| crystal | space group | case | functional | result |
|---|---|---|---|---|
| wurtzite-derived beta-CuGaO2 | - | - | r2SCAN+rVV10 | formation enthalpy -1.37 eV atom⁻¹ |
| CsCuTiSeS2 | No. 20 | - | r2SCAN+rVV10 | modulus of elasticity in shear 13 GPa; Young's modulus 33 GPa |
| lithium copper tantalum sulfide LiCuTa2S4 | No. 11 | - | DFT-r2SCAN | volume 16.0 Å3/atom |
| B20 PtAl | No. 198 | (201)-oriented surface | DFT-r2SCAN | E_vac − EF 4.57 eV |
| CuSbF6 | No. 148 | - | DFT-HSE06 | calculated electronic band gap 0.74 eV |
| nickel copper silicide Ni3CuSi8 | No. 221 | - | DFT-r2SCAN | magnetic moment 0.00 μB/atom |
| RbAgZrSeS2 | Pnma | - | DFT-r2SCAN | formation enthalpy -1.37 eV atom⁻¹ |
| SrGa2Si2O8 feldspar | - | - | DFT-HSE06 | calculated min. direct gap 5.90 eV |
| Sc4Hf3N8 | R-3m | - | DFT-r2SCAN | volume 12.1 Å3/atom |
| yttrium cobalt boride Y2Co14B | No. 136 | - | DFT-r2SCAN | bulk modulus B 156 GPa |
| MoAlSi | P3212 | (0001) surface | DFT-r2SCAN | surface energy σ 2.21 J/m^2 |
| strontium tungsten nitride Sr3WN4 | No. 31 | - | DFT-HSE06 | calculated electronic band gap 3.18 eV |